Calculated properties

[Fe(C2H5NO2)(OH)(H2O)4]²⁺ + C2H4NO2⁻ = [Fe(C2H4NO2)2(H2O)2]⁺ + 3 H2O (aqueous), ligand, in any protonation state: glycinate; ωB97M-V/SMD//B3LYP-D4 with no outer waters (remark: this method missed its lab check; the method's mean absolute error on like measurements is 8.1 log units); log10 of the association constant at 25 °C: 16.4; ΔrG° at 25 °C: -93.4 kJ mol⁻¹
[Zn(H2O)6]²⁺ + NCS⁻ = [Zn(NCS)(H2O)5]⁺ + H2O (aqueous), ligand, in any protonation state: thiocyanate; r2SCAN-D4/SMD//B3LYP-D4 with no outer waters (remark: the same calculation in ωB97M-V/SMD missed its lab check; the method's mean absolute error on like measurements is 8.8 log units); log10 of the association constant at 25 °C: 6.0
reaction [Y(H2O)8]³⁺ + C4H4O6²⁻ ⇌ [Y(C4H4O6)(H2O)5]⁺ + 3 H2O in aqueous solution, ligand, in any protonation state: L-tartrate; ωB97M-V/SMD//B3LYP-D4 with no outer waters (remark: this method missed its lab check; the method's mean absolute error on like measurements is 8.1 log units); log10 of the association constant at 25 °C: 12.6; ΔrG° at 25 °C: -72.0 kJ mol⁻¹
[Cu(H2O)6]²⁺ + CH4N2S ⇌ [Cu(CH4N2S)(H2O)5]²⁺ + H2O in water, ligand, in any protonation state: thiourea; r2SCAN-D4/SMD//B3LYP-D4 with no outer waters (remark: the same calculation in ωB97M-V/SMD missed its lab check; the method's mean absolute error on like measurements is 8.8 log units; a structure keeps a stray imaginary mode); log10 of the association constant at 25 °C: 5.1
formation of [Ga(NH3)4(H2O)2]³⁺ from [Ga(NH3)3(H2O)3]³⁺ and NH3 in water with loss of H2O; DLPNO-CCSD(T)/CBS//B3LYP-D4 plus ωB97M-V/SMD solvation with no outer waters (remark: the same calculation in ωB97M-V/SMD missed its lab check; the method's mean absolute error on like measurements is 9.5 log units); log10 of the association constant at 25 °C: 6.7
complex formation equilibrium [In(H2O)6]³⁺ + C2H7NO ⇄ [In(C2H7NO)(H2O)4]³⁺ + 2 H2O in aqueous medium, ligand, in any protonation state: ethanolamine; LC-ωPBE-D3(BJ)/SMD//B3LYP-D4 with no outer waters (remark: the same calculation in ωB97M-V/SMD missed its lab check; the method's mean absolute error on like measurements is 8.8 log units); log10 of the association constant at 25 °C: 10.3
the aqueous equilibrium [Ru(C2H4NO2)(H2O)4]²⁺ + C2H4NO2⁻ ⇌ [Ru(C2H4NO2)2(H2O)2]⁺ + 2 H2O, ligand, in any protonation state: glycinate; LC-ωPBE-D3(BJ)/SMD//B3LYP-D4 with no outer waters (remark: the same calculation in ωB97M-V/SMD missed its lab check; the method's mean absolute error on like measurements is 8.8 log units); log10 of the association constant at 25 °C: 24.0
[Co(HO2)(H2O)5]²⁺ + HO2⁻ = [Co(H2O2)(O2)(H2O)4]⁺ + H2O (aqueous), ligand, in any protonation state: peroxide; ωB97M-V/C-PCM//B3LYP-D4 with no outer waters (remark: the same calculation in ωB97M-V/SMD missed its lab check; a ligand is largely a radical, so the oxidation state is only formal); log10 of the association constant at 25 °C: 27.4